Hf2ZrSe6 (space group Cm) was studied in mBEEF, where its formation energy equals -1.32 eV per atom.

Within LDA, PdBaAs (space group P-6m2) is found to have a formation energy of -0.94 eV per atom.

Within SevenNet-0 (machine-learned potential), TiPtNi2 (space group Cmcm) is found to have a formation energy of -0.66 eV per atom.

Within vdW-DF-C09, PtTiGeSi (space group Pmn2_1) (remark: doubtful: it includes the strain energy of another functional's geometry) is found to have a formation energy of -0.56 eV per atom.

Within PET-MAD-S 1.6 (machine-learned potential), InGaAl2N4 (space group Amm2) is found to have a formation energy of -0.95 eV per atom.

In3BN2SbP (space group Cm) was studied in PBEsol, where its formation energy equals 0.11 eV per atom.

Within LDA, SrSnP (space group P4/nmm) (remark: doubtful: it includes the strain energy of another functional's geometry) is found to have a formation energy of -0.80 eV per atom.

Ti2PtAl3 (space group Cmmm) was studied in HSE06, where its formation energy equals -0.76 eV per atom.

In2Al5As6P (space group R3m) was studied in LDA, where its formation energy equals -0.41 eV per atom.

Within r2SCAN+D3(BJ), RbLiTeCl6 (space group P312) is found to have a formation energy of -1.43 eV per atom.

Within HSE06, MgAgAlTe3 (space group Cm) is found to have a formation energy of -0.66 eV per atom.

Within r2SCAN+SOC, Au4In7Sn (space group P-43m) is found to have a formation energy of -0.30 eV per atom.

CsRbK2BeAs2 (space group R3m) was studied in PET-MAD-S 1.6 (machine-learned potential), where its formation energy equals -0.54 eV per atom.

Within optB86b-vdW, Ti2InO (space group P6_3/mmc) is found to have a formation energy of -1.44 eV per atom.

VCo3S4 (space group P-43m) was studied in rSCAN, where its formation energy equals -0.56 eV per atom.

Cd5OSe4 (space group I-4m2) was studied in SevenNet-l3i5 (machine-learned potential), where its formation energy equals -0.66 eV per atom.